DFT results

When NaSH (space group P2_1/m) is calculated with DFT (r2SCAN), the quadrupole coupling size (H) is 0.152 MHz, the highest NQR line (H) is 0.114 MHz, the field gradient Vzz (S) is 18.2 ×10²¹ V/m², the field gradient's asymmetry (S) is 0.00, the quadrupole coupling size (S) is 30.6 MHz and the highest NQR line (S) is 15.3 MHz. We ran r2SCAN+rVV10 on Li2PtBr6 (space group P-31m) and found that its quadrupole coupling size (Br) is 410 MHz and its highest NQR line (Br) is 205 MHz. We ran r2SCAN+rVV10 on LaGaTe2 (space group R-3m) and found that its quadrupole coupling size (Ga) is 1.62 MHz, its highest NQR line (Ga) is 0.810 MHz, its field gradient Vzz (Te) is 2.60 ×10²¹ V/m² and its field gradient's asymmetry (Te) is 0.00. When KZnSbSe3 (space group P2_1/m) is calculated with r2SCAN+rVV10, the quadrupole coupling size (Zn) is 2.59 MHz, the highest NQR line (Zn) is 0.724 MHz, the field gradient Vzz (Sb) is -13.6 ×10²¹ V/m², the field gradient's asymmetry (Sb) is 0.11, the quadrupole coupling size (Sb) is 179 MHz and the highest NQR line (Sb) is 53.5 MHz. We ran DFT (r2SCAN) on Mn2NiGa martensite (space group I-4m2) and found that its quadrupole coupling size (Ga) is 1.29 MHz and its highest NQR line (Ga) is 0.646 MHz. When Cu2ZnMnS4 (space group I-42m) is calculated with DFT (r2SCAN), the quadrupole coupling size (Zn) is 0.143 MHz, the highest NQR line (Zn) is 0.043 MHz, the field gradient Vzz (Mn) is -0.30 ×10²¹ V/m², the field gradient's asymmetry (Mn) is 0.00, the quadrupole coupling size (Mn) is 2.41 MHz and the highest NQR line (Mn) is 0.724 MHz. We ran r2SCAN+rVV10 on Ba2SrGa2As4 (space group C2/m) and found that its quadrupole coupling size (Sr) is 53.4 MHz, its highest NQR line (Sr) is 8.90 MHz, its field gradient Vzz (Ga) is -4.79 ×10²¹ V/m², its field gradient's asymmetry (Ga) is 0.20, its quadrupole coupling size (Ga) is 19.8 MHz and its highest NQR line (Ga) is 9.96 MHz. When Zr2Co3Ge (space group R-3m) is calculated with DFT (r2SCAN), the quadrupole coupling size (Co) is 12.2 MHz, the highest NQR line (Co) is 2.62 MHz, the field gradient Vzz (Ge) is -2.56 ×10²¹ V/m², the field gradient's asymmetry (Ge) is 0.00, the quadrupole coupling size (Ge) is 12.1 MHz and the highest NQR line (Ge) is 2.02 MHz.